Computed values

Crystal  Space group  Case  experiment  Method  Remark  Result
tetragonal YFeB  P4/nmm, tetragonal  -  -  HSE06 hybrid DFT  doubtful: the cell isn't fully relaxed  calculated energy gap 0.00 eV
monoclinic Ba2Y2O5  C2/m, monoclinic  -1.5% uniaxial deformation along [100]  -  r2SCAN meta-GGA  -  a-axis length 12.16 Å; b-axis lattice constant 4.320 Å; unit-cell edge length c 7.077 Å; theoretical density 5.690 g/cm^3; ⟨d_NN⟩ 2.343 Å; shortest center-to-vertex distance in the Ba coordination polyhedron 2.639 Å
orthorhombic In2PAs  Pmn2_1, orthorhombic  -  -  r2SCAN meta-GGA  -  cell volume per atom 27.1 Å^3/atom
tetragonal SiGe3S8  I-42m, tetragonal  -  -  rVV10  -  calculated energy gap 0.75 eV
MgPb2I6  C2/m  -1.5% uniaxial strain along [010]  -  HSE12s  -  calculated smallest direct gap 3.310 eV
cubic cadmium monoxide  Pm-3n, cubic  -  CdO (Fm-3m): optical gap 2.5 eV (direct)  PBE0  -  calculated energy gap 2.28 eV
Ca4PBiBrCl  P2/m  -  -  MS-B86bl  doubtful  electron band mass 0.55 m_e
trigonal Cs3NaMoWO8  P3m1, trigonal  -1% isotropic strain within the (0001) plane  -  DFT (PBEsol)  -  calculated energy gap 4.64 eV
tetragonal RbNiSe2  I-4m2, tetragonal  -  -  r2SCAN meta-GGA  -  wavenumber of the lowest-lying optical phonon at the Brillouin zone centre (negative if imaginary) 84.66 cm-1
orthorhombic dizinc titanate  Imma, orthorhombic  -  Zn2TiO4 (cubic inverse spinel, Fd-3m): optical gap 3.56 eV (direct Tauc plot, phase assigned within multiphase powder, diffuse reflectance Tauc plot)  HSE06 hybrid DFT  -  calculated smallest direct gap 3.531 eV
tetragonal CuAgB2S4  I-4, tetragonal  -1.2% isotropic strain within the (100) plane  -  r2SCAN meta-GGA  -  cell volume per atom 15.0 Å^3/atom
Al2WO6  P-31m  -  -  DFT (PBEsol)  -  directional harmonic mean hole mass ⟨1/m_h*⟩⁻¹ 0.802 m_e; Hill shear modulus 172.3 GPa; E_VRH 422.3 GPa; elastic modulus C11 459.0 GPa; elastic modulus C12 143.6 GPa
hexagonal Hf2Al  P-62m, hexagonal  -  -  DFT-LDA  -  ΔH_f -0.20 eV atom⁻¹
trigonal CdPbSSe  P3m1, trigonal  -  -  DFT-LDA  -  cell volume per atom 29.6 Å^3/atom
hexagonal LaPtAs  P6_3/mmc, hexagonal  -  -  DFT (PBEsol)  -  elastic modulus C44 39.24 GPa; directionally averaged bare plasma frequency 1.953 eV; intraband plasma frequency ω_p (E ∥ ab) 2.238 eV; ħω_p,c 1.194 eV; direction-averaged ρλ 53.23 10⁻¹⁶ Ω m²; resistivity–mean free path product in the basal plane 42.27 10⁻¹⁶ Ω m²
orthorhombic Sc2SiAl  Pmma, orthorhombic  -  -  DFT (PBEsol)  -  ΔH_f -0.55 eV atom⁻¹
Na4Ag2PSb  Amm2  -  -  r²SCAN+SOC  -  directional harmonic mean hole mass ⟨1/m_h*⟩⁻¹ 0.499 m_e
Ba2SrSc  F-43m  -  -  HSE06 hybrid DFT  -  calculated energy gap 0.00 eV
tetragonal Mn3FeNi2  P4/mmm, tetragonal  -3% isotropic strain within the (110) plane  -  PBEsol+SOC  doubtful: the cells may be in different spin or electronic states, so their differences needn't come from the stated change  DOS near E_F (about ±0.2 eV) 0.895 states/eV per atom; max. atomic spin moment m_s 3.363 μ_B; largest orbital moment magnitude on any atom 0.043 μ_B
K3NbO4  I4/mmm  -  -  optB88-vdW  without LO-TO splitting  ω_max(Γ) 737 cm-1
CrIr5  Cmmm  -  -  WC  -  DOS near E_F (about ±0.2 eV) 0.797 states/eV per atom; spin polarization around the Fermi energy 19.48 %; max. atomic spin moment m_s 1.312 μ_B
monoclinic Cs2Ag2Cd2Te3Se  C2, monoclinic  -  -  r²SCAN+D3(BJ)-ATM  -  electron band mass 0.19 m_e
trigonal LaSc2NC2  P-3m1, trigonal  -  -  HSE06 hybrid DFT  -  cell volume per atom 14.5 Å^3/atom
Ge2ScSbSe5  R3m  -  -  HSE12+SOC  doubtful: the gap is so narrow that the bands may be crossed or inverted  calculated smallest direct gap 0.129 eV
monoclinic InGaSSe2  Cc, monoclinic  -  -  r²SCAN+D3(BJ)-ATM  -  one-third of the trace of the high-frequency dielectric tensor 6.307; zero-frequency electronic refractive index (directional average) 2.511
tetragonal Rb3KSe2  P-4m2, tetragonal  -  -  PET-MAD-S 1.6 (machine-learned potential)  -  Hill shear modulus 6.77 GPa; E_VRH 17.70 GPa; elastic modulus C11 24.28 GPa; elastic modulus C12 12.17 GPa; elastic modulus C13 9.45 GPa; elastic modulus C33 26.98 GPa
tetragonal NiInSn  I4/mmm, tetragonal  -  -  MACE-MPA-0 (machine-learned potential)  -  incompressibility 69 GPa
rhombohedral CdHg3S3Se  R3m, rhombohedral  -  -  Stillinger-Weber (force field)  -  cell volume per atom 25.8 Å^3/atom
hexagonal LaTeF  P6_3/mmc, hexagonal  -  -  AM05  -  ΔH_f -2.75 eV atom⁻¹
tetragonal Ca2IrH5  I4mm, tetragonal  -  -  N12-SX  -  cell volume per atom 11.7 Å^3/atom
CuGe4S2Se3  R3m  -  -  DFT (PBEsol)  -  DOS near E_F (about ±0.2 eV) 0.339 states/eV per atom
trigonal GaAlNP  P3m1, trigonal  +4.5% uniaxial deformation along [0001]  -  HSE06 hybrid DFT  -  E_strain 24.27 meV atom⁻¹; uniaxial normal stress (compression negative) 10.91 GPa